Simulation summary

1. MoPt4 (I4/m): PBEsol+DMFT largest local d moment surviving at long times in the paramagnet 0.129 μ_B, largest unscreened (instantaneous) d-shell local moment 1.801 μ_B, mass enhancement m*/m 1.038
2. ScHfMo4 (F-43m, cubic), at 10 gigapascals: PBEsol+DMFT largest local d moment surviving at long times in the paramagnet 0.078 μ_B, largest unscreened (instantaneous) d-shell local moment 1.760 μ_B, mass enhancement m*/m 1.061
3. SrMo2Si2C (P4/mmm, tetragonal), +3.6% [100]/[001] shear strain: PBEsol+DMFT largest local d moment surviving at long times in the paramagnet 0.184 μ_B, largest unscreened (instantaneous) d-shell local moment 1.725 μ_B, mass enhancement m*/m 1.150
4. Hf3TiCN3 (Pmm2, orthorhombic): PBEsol+DMFT largest local d moment surviving at long times in the paramagnet 0.109 μ_B, largest unscreened (instantaneous) d-shell local moment 1.456 μ_B, mass enhancement m*/m 1.078
5. LuZrTi2P2 (I4mm, tetragonal), +0.75% biaxial strain parallel to (001): PBEsol+DMFT largest local d moment surviving at long times in the paramagnet 0.249 μ_B, largest unscreened (instantaneous) d-shell local moment 1.646 μ_B, mass enhancement m*/m 1.196
6. NiIn2 (Fm-3m), -1% biaxial strain in the (001) plane: PBEsol+DMFT largest local d moment surviving at long times in the paramagnet 0.023 μ_B, largest unscreened (instantaneous) d-shell local moment 0.942 μ_B, mass enhancement m*/m 1.139
7. Ti6CN5 (R32): PBEsol+DMFT largest local d moment surviving at long times in the paramagnet 0.192 μ_B, largest unscreened (instantaneous) d-shell local moment 1.446 μ_B, mass enhancement m*/m 1.248
8. TiHfWC3 (Imm2): PBEsol+DMFT largest local d moment surviving at long times in the paramagnet 0.000 μ_B, largest unscreened (instantaneous) d-shell local moment 1.500 μ_B, mass enhancement m*/m 1.026
9. ScRh2Ag (P4/mmm, tetragonal): PBEsol+DMFT largest local d moment surviving at long times in the paramagnet 0.178 μ_B, largest unscreened (instantaneous) d-shell local moment 1.192 μ_B, mass enhancement m*/m 1.237
10. Fe5W3 (R32, rhombohedral): PBEsol+DMFT largest local d moment surviving at long times in the paramagnet 0.912 μ_B, largest unscreened (instantaneous) d-shell local moment 2.002 μ_B, mass enhancement m*/m 1.985
11. SrMn2P2 (P-3m1), on the lattice of CaMn2P2: PBEsol+DMFT largest local d moment surviving at long times in the paramagnet 1.558 μ_B, largest unscreened (instantaneous) d-shell local moment 2.426 μ_B, mass enhancement m*/m 3.159
12. HfNbAsP (P-6m2, hexagonal): PBEsol+DMFT largest local d moment surviving at long times in the paramagnet 0.133 μ_B, largest unscreened (instantaneous) d-shell local moment 1.740 μ_B, mass enhancement m*/m 1.076
13. chromium gallium carbide (C2/m, monoclinic): PBEsol+DMFT largest local d moment surviving at long times in the paramagnet 0.839 μ_B, largest unscreened (instantaneous) d-shell local moment 2.130 μ_B, mass enhancement m*/m 1.803
14. TiNbMoSi (P4mm): PBEsol+DMFT largest local d moment surviving at long times in the paramagnet 0.139 μ_B, largest unscreened (instantaneous) d-shell local moment 1.729 μ_B, mass enhancement m*/m 1.119
15. NbMo2Se2Te4 (P3m1, trigonal), -3% biaxial strain parallel to (0001): PBEsol+DMFT largest local d moment surviving at long times in the paramagnet 0.254 μ_B, largest unscreened (instantaneous) d-shell local moment 1.768 μ_B, mass enhancement m*/m 1.139
16. FeCo3Pt2 (P2/m, monoclinic): PBEsol+DMFT largest local d moment surviving at long times in the paramagnet 2.427 μ_B, largest unscreened (instantaneous) d-shell local moment 2.716 μ_B